Simulation summary

compound  system  theory  remark  log10 of the uptake rate on Mo(110) over that on SiO2 (250 °C)
bare Mo(110) versus amorphous SiO2 with 4.1 OH per nm²  initial uptake of MoCl5 after the inhibitor (dimethylamino)trimethylsilane (100 Pa; a layer with a one-molecule gap in each cell wherever it stays), precursor at 10 Pa  transition-state theory on rev-vdW-DF2//r2SCAN+rVV10 (no better than guessing on published processes)  this method missed its lab check on sticking probabilities; first steps on ideal surfaces, not a film's selectivity; one patch of a glass that a learned potential made; the slab has a lower form; this approach missed its lab check on selectivity; uptake on Mo(110) may be too high  8.4